The reaction [C6H6N]* + CoCp(CO)2 → C5H5* + [C6H6N]Co(CO)2 (CoCp(CO)2 = dicarbonyl(cyclopentadienyl)cobalt) at a full inhibitor layer of aniline (bound by aniline → C6H6N* + ½ H2; 5.4 per nm²), less one molecule per cell, on bare (111) face of copper (1.48 nm² supercell) was studied in rev-vdW-DF2//r2SCAN+rVV10 (remark: not checked against measurements; a higher saddle may lie on the way; a lower path may exist; an inhibitor lifts off the surface, over an unknown barrier; from a constrained structure, not a true saddle), where its transition-state energy (relative to the separated reactants) equals 2.32 eV and its activation barrier (from the adsorbed state) equals 2.72 eV.